Calculated properties

BaCd₂S₃ (Immm)
functional: PET-OMat-S (machine-learned potential)
volume: 25 Å³/atom

Zr₅TaSi₄ (P4/m)
functional: r2SCAN
formation enthalpy: -0.9 eV/atom

CaScCu₂Si₂ (P-3m1)
functional: HSE06
bulk modulus: 79 GPa

Cu₂GeTe₃ (copper germanium telluride) (Imm2), -2% biaxial strain parallel to (010)
functional: r2SCAN
density of states within about 0.2 eV of the Fermi energy: 0.134 states/eV per atom
strain energy: 7.349 meV per atom
mean in-plane stress σ_∥ (positive = tensile): -2.245 GPa

Pb₃SeTe₂ (Immm), in the unit cell of Ba₃SeTe₂
functional: PBEsol
remark: without LO-TO splitting
top zone-centre optical mode: 77 1/cm

ordered TaW₀.₅Mo₀.₅C₂ (Pmm2)
functional: WC
remark: doubtful: it includes the strain energy of another functional's geometry
formation enthalpy: -0.2 eV/atom

Ni2AuIn (P4/mmm)
functional: PET-OMat-S (machine-learned potential)
remark: without LO-TO splitting
top zone-centre optical mode: 215 1/cm

Mn₂Fe₃ (Fmmm), under 6 GPa pressure
functional: PBEsol
maximum first-shell bond length around manganese: 2.405 Å
volume change: -2.351 %

ordered In₀.₂Ga₀.₈Sb (R3m), under 6 GPa pressure
functional: HSE12s
volume: 27 Å³/atom

B3AlP3As (Amm2), at 3 GPa
functional: r2SCAN
volume: 14 Å³/atom

LiN₃ (lithium azide) (R-3m)
functional: BLYP+D3(BJ)
calculated minimum direct band gap: 3.740 eV

RhAl₃ (Pm-3n)
functional: r2SCAN
electron-phonon interaction constant lambda: 0.139
mean free path l_e of conduction electrons at 300 K: 20.15 nm